lithium hydrogen difluoride (LiHF2) [#166] by DD-r²SCANH → excess of the least direct gap over the band gap by DD-r2SCANH 0.00 eV
ScRu2 [#194] by isotropic Eliashberg theory in PBEsol → superconducting temperature by isotropic Eliashberg theory 6.8 K; vs lab value: superconducting temperature = 1.67 K (C14)
Cs4Ge2ICl7 [#8] by r²SCAN+rVV10 → formation energy -1.69 eV/atom
Rh2Sb [Fm-3m] by r2SCAN → formation energy -0.37 eV/atom
TmRh3B2 [#191] by r2SCAN (remark: 4f moments left out) → net magnetic moment 0.00 μB/atom
KSr2Ca2Ta3S12 [#122] by r2SCAN → net magnetic moment 0.00 μB/atom
Ba3BiN [P63/mmc] by HSE06 → calculated band gap 1.41 eV
Sr3Ge2O3Te3 [#160], start: r²SCAN by GW (G0W0@r²SCAN) → calculated band gap 2.43 eV